Calculated properties

[RPBE + harmonic transition-state theory on rescaled r²SCAN geometries and vibrations] zirconium nitride (ZrN) (No. 225), interstitial fluorine (F_i) diffusion, at 1 bar F2, assuming a dilute solution and no compound formation (remark: not checked against measurements): log₁₀ of the permeability Φ (atoms m⁻¹ s⁻¹) at 100 °C = -10.1, log₁₀ of the permeability Φ (atoms m⁻¹ s⁻¹) at 400 °C = 2.4, log₁₀ of the permeability Φ (atoms m⁻¹ s⁻¹) at 800 °C = 8.2
[r²SCAN molecular dynamics] Si(100)-(2×1), with one H on each dimer atom, then modified (added HCl: 0.8 per nm²), recoil ejection of Cl from the surface, kick along the outward normal to the Cl atom, which has 1 Cl-Si bond to the surface and is outermost, 1.18 nm² cell at 0 K (remark: this method missed its lab check on differences between elements' cohesive energies): recoil ejection threshold = 4.93 eV, threshold recoil energy / frozen-atom removal energy = 1.19